{"compound": "aqueous [Fe(C4H4O6)(OH)(H2O)4]⁻", "system": "octahedral, quintet, ligand bound by 1 carboxyl O, protonated at alcohol O ×2; ligand, in any protonation state: L-tartrate", "method": "B3LYP-D4/C-PCM with 12 explicit outer waters", "avg. d(Fe–O_carboxyl) [Å]": 2.092, "mean Fe–O(hydroxido) bond length [Å]": 1.986, "Fe–water bond distance (avg.) [Å]": 2.260, "number of H-bonds donated by the solute to the outer waters": 6, "number of solute–outer water hydrogen bonds with the solute as acceptor": 9}